compound & system & method & r(Si-N), leaving ligand, reactant geometry [Å] & total Mayer-Wiberg bond order to the leaving ligand & relaxed force constant of the breaking bond [N/m] & q$_{Bader}$(leaving ligand) in the reactant [e] & electronic dissociation energy to unrelaxed fragments [kJ/mol] \\
\hline
gas-phase reaction Si(NMe2)3(NiPr2) → Si(NMe2)3 + NiPr2 & - & PBE0-D3(BJ) & 1.732 & 0.84 & 391 & -0.78 & 421 \\
the gas-phase reaction SiH2(NEt2)2 → SiH2(NEt2) + NEt2 & - & PBE0-D3(BJ) & 1.714 & 0.86 & 431 & -0.78 & 401 \\
the gas-phase reaction Si(NMe2)3(OEt) → Si(NMe2)2(OEt) + NMe2 & - & PBE0-D3(BJ) & 1.718 & 0.82 & 420 & -0.79 & 419 \\
the gas-phase reaction SiMe3(NHMe) → SiMe3 + NHMe & - & PBE0-D3(BJ) & 1.729 & 0.87 & 378 & -0.79 & 421 \\
gas-phase reaction Si(NHMe)(NMe2)3 → Si(NMe2)3 + NHMe & - & PBE0-D3(BJ) & 1.715 & 0.83 & 422 & -0.79 & 439 \\
gas-phase reaction Si(NMe2)(OMe)3 → Si(OMe)3 + NMe2 & - & PBE0-D3(BJ) & 1.698 & 0.84 & 461 & -0.77 & 426 \\
the gas-phase reaction SiH3(NHEt) → SiH3 + NHEt & - & PBE0-D3(BJ) & 1.715 & 0.91 & 406 & -0.77 & 408 \\
gas-phase reaction SiF3(hmds) → SiF3 + hmds & hmds: bis(trimethylsilyl)amido & PBE0-D3(BJ) & 1.678 & 0.91 & 491 & -0.72 & 530 \\